Calculated properties

According to PET-MAD-S 1.6 (machine-learned potential), Nb3 Ta2 W3 (Immm, No. 71) has a Voigt–Reuss–Hill shear modulus of 50.40 GPa, a polycrystalline Young's modulus (Hill) of 136.3 GPa, a Poisson's ratio (Voigt–Reuss–Hill average) of 0.353, a speed of sound (longitudinal, polycrystalline) of 3.932 km s⁻¹, a shear sound speed (polycrystalline) of 1.876 km s⁻¹ and an elastic Debye temperature θD of 243.0 K.
At the PET-MAD-S 1.6 (machine-learned potential) level, In1 K1 S1 (Cmcm, No. 63) shows a Voigt–Reuss–Hill shear modulus of 13.57 GPa, a polycrystalline Young's modulus (Hill) of 35.55 GPa, a Poisson's ratio (Voigt–Reuss–Hill average) of 0.309, a speed of sound (longitudinal, polycrystalline) of 3.702 km s⁻¹, a shear sound speed (polycrystalline) of 1.945 km s⁻¹ and an elastic Debye temperature θD of 211.5 K.
According to DFT-HSE06, Hg2 P2 Yb1 (P3̄m1, No. 164) has a Voigt–Reuss–Hill shear modulus of 28.91 GPa, a polycrystalline Young's modulus (Hill) of 74.46 GPa, a second-order elastic constant C11 of 129.2 GPa, a second-order elastic constant C12 of 43.37 GPa, a second-order elastic constant C13 of 29.91 GPa and a second-order elastic constant C33 of 80.22 GPa.
At the SevenNet-0 (machine-learned potential) level, Cd1 Cl6 Cr1 Tl1 (P312, No. 149) shows a Voigt–Reuss–Hill shear modulus of 6.58 GPa, a polycrystalline Young's modulus (Hill) of 17.76 GPa, a second-order elastic constant C11 of 35.51 GPa, a second-order elastic constant C12 of 19.43 GPa, a second-order elastic constant C13 of 13.88 GPa and a second-order elastic constant C33 of 20.69 GPa.
According to MACE-MPA-0 (machine-learned potential), Al1 In1 O8 W2 (P3̄m1, No. 164) has a Voigt–Reuss–Hill shear modulus of 31.34 GPa, a polycrystalline Young's modulus (Hill) of 75.97 GPa, a second-order elastic constant C11 of 136.0 GPa, a second-order elastic constant C12 of 49.63 GPa, a second-order elastic constant C13 of 15.42 GPa and a second-order elastic constant C33 of 41.93 GPa.
According to PET-MAD-S 1.6 (machine-learned potential), Al2 As1 Ga2 In2 N5 (C2, No. 5) has a Voigt–Reuss–Hill shear modulus of 73.78 GPa, a polycrystalline Young's modulus (Hill) of 189.6 GPa, a Poisson's ratio (Voigt–Reuss–Hill average) of 0.285, a Vickers hardness (empirical model) of 11.14 GPa, a speed of sound (longitudinal, polycrystalline) of 6.584 km s⁻¹ and a shear sound speed (polycrystalline) of 3.610 km s⁻¹.
At the CHGNet 0.3.0 (machine-learned potential) level, O4 Sn1 V1 (Pmc2₁, No. 26) shows a Voigt–Reuss–Hill shear modulus of 26.25 GPa, a polycrystalline Young's modulus (Hill) of 69.94 GPa, a Poisson's ratio (Voigt–Reuss–Hill average) of 0.332, a speed of sound (longitudinal, polycrystalline) of 4.511 km s⁻¹, a shear sound speed (polycrystalline) of 2.260 km s⁻¹ and an elastic Debye temperature θD of 324.5 K.
According to PET-MAD-S 1.6+D3(BJ) (machine-learned potential), C₇H₆N₄Se₃ (P1̄, No. 2) has a Voigt–Reuss–Hill shear modulus of 4.52 GPa, a polycrystalline Young's modulus (Hill) of 11.50 GPa and a Poisson's ratio (Voigt–Reuss–Hill average) of 0.271.